DFT results

Formula & System & Theory & Remark & Result \\
\hline
amorphous Si$_2$N$_2$O surface with 1.7 NH$_2$/nm², 3.4 OH/nm² and 3.4 NH/nm² & etch step (*NH)(*O)SiF2 + HF(g) + H2O(g) → (*NH)SiF3 + *OH + H2O(g) (HF breaking the Si-O back bond, with H2O as the proton's relay; once the site has reacted with 1 HF), reacting Si with initial Si–F 1.58, 1.60 Å, Si–O 1.62 Å and Si–N 1.68 Å, 1.62 Å bond cleaved, 1.18 nm² supercell & r2SCAN+rVV10 & one patch of a glass that a learned potential made; one site of one small amorphous model; the surface is metastable, as it has a lower form & E$_{HOMO}$ − E$_{vac}$ of the slab before reaction -5.51 eV; vacuum-referenced lowest unoccupied eigenvalue of the slab prior to the step -1.11 eV \\
hydroxylated α-Al$_2$O$_3$(0001), with 15.3 bridging OH per nm² & reaction O-H* + Nb(OEt)5 → O-Nb(OEt)4* + EtOH (first ligand exchange), 1.37 nm² supercell & r2SCAN+rVV10 & - & vacuum-aligned highest occupied eigenvalue of the slab in the final state without any gas-phase product -5.08 eV; E$_{LUMO}$ of the reacted slab vs. vacuum (any gas-phase product removed) -1.43 eV; reaction-induced change in the cell's outward surface dipole, with any gaseous byproduct removed, relative to the surface before the step 0.37 e Å \\
α-cristobalite SiO$_2$(101) with 4.9 NH$_2$ per nm² & etch step (*O)3Si(NH2) + HF(g) + HF(g) → (*O)3SiF + HF(g) + NH3(g) (HF replacing NH2, with a second HF as the proton's relay), 1.63 nm² surface cell & r2SCAN+rVV10 & the surface is metastable, as it has a lower form & E$_{HOMO}$ − E$_{vac}$ of the slab before reaction -5.93 eV; vacuum-referenced lowest unoccupied eigenvalue of the slab prior to the step -0.50 eV; vacuum-aligned highest occupied level of the product slab, free of gaseous products -5.98 eV; E$_{LUMO}$ − E$_{vac}$ of the slab (after the step, any gaseous product desorbed) -0.72 eV \\
(100) surface of Si$_{0.5}$Ge$_{0.5}$ in the 2×1 reconstruction with one H at each end of every dimer & etch step (*Ge)(*Si)Ge(OH)2 + H2O(g) + H2O(g) → (*Ge)Ge(OH)3 + *SiH + H2O(g) (H2O breaking the Ge-Si back bond, with a second H2O as the proton's relay; once the site has reacted with 1 H2O), at the Ge that loses its 2.40 Å bond, starting from O at 1.79 and 1.80 Å, Si at 2.40 Å and Ge at 2.44 Å, 1.22 nm² surface cell & r2SCAN+rVV10 & its k-points omit Γ, so the gap may be too wide; one random arrangement of the alloy & E$_{HOMO}$ − E$_{vac}$ of the slab before reaction -5.06 eV; vacuum-referenced lowest unoccupied eigenvalue of the slab prior to the step -3.37 eV; vacuum-aligned highest occupied level of the product slab, free of gaseous products -5.26 eV \\
β-Si3N4(0001) with 6.0 NH2 and 6.0 NH per nm² & reaction N-SiH(NMe2)2* + NH2 → N-SiH(NMe2)(NMeCH2)* + NH3 (hydrogen abstraction by a radical; following N-H* + SiH(NMe2)3 → N-SiH(NMe2)2* + HNMe2; the grafted Si is bonded to one NH of the surface), 1.50 nm² cell & r2SCAN+rVV10 & - & vacuum-aligned highest occupied eigenvalue of the slab in the final state without any gas-phase product -3.14 eV; E$_{LUMO}$ of the reacted slab vs. vacuum (any gas-phase product removed) -0.96 eV; reaction-induced change in the cell's outward surface dipole, with any gaseous byproduct removed, relative to the surface before the step -0.12 e Å \\
hydroxylated m-HfO$_2$(001) slab carrying 7.6 bridging OH groups per square nanometre & reaction O-H* + AlEt3 → O-AlEt2* + C2H6 (first ligand exchange), 1.06 nm² supercell & r2SCAN+rVV10 & - & E$_{HOMO}$ − E$_{vac}$ of the slab before the reaction step -7.11 eV; lowest unoccupied eigenvalue of the slab prior to the step (E$_{vac}$ = 0) -2.31 eV; outward dipole moment of the cell at the transition state relative to the unreacted surface 0.12 e Å \\
Ge(111), with one H on each top Ge atom & etch step (*Ge)GeHF2 → *GeF + GeHF(g) (GeHF leaving), 1.25 nm² cell & r2SCAN+rVV10 & its k-points omit Γ, so the gap may be too wide & E$_{HOMO}$ − E$_{vac}$ of the slab before reaction -5.08 eV; vacuum-referenced lowest unoccupied eigenvalue of the slab prior to the step -3.59 eV; vacuum-aligned highest occupied level of the product slab, free of gaseous products -4.99 eV; E$_{LUMO}$ − E$_{vac}$ of the slab (after the step, any gaseous product desorbed) -3.51 eV \\
unpassivated Si(100) with a p(2×2) buckled-dimer reconstruction & reaction SiH2I2 → SiH2I* + I* (dissociative adsorption), 1.18 nm² supercell & r2SCAN+rVV10 & its k-points omit Γ, so the gap may be too wide & E$_{HOMO}$ − E$_{vac}$ of the slab before the reaction step -5.35 eV; lowest unoccupied eigenvalue of the slab prior to the step (E$_{vac}$ = 0) -4.90 eV \\
clean 2×2-reconstructed AlN(0001) with aluminum adatoms & reaction PH3(g) → PH2* + H* (dissociative adsorption; PH2 goes to the Al rest atom and H to the Al adatom) at an adatom and the nearest rest atom (bare Al and bare Al), 1.00 nm² supercell & r2SCAN+rVV10 & its k-points omit Γ, so the gap may be too wide & E$_{HOMO}$ − E$_{vac}$ of the slab before the reaction step -4.51 eV; lowest unoccupied eigenvalue of the slab prior to the step (E$_{vac}$ = 0) -3.00 eV \\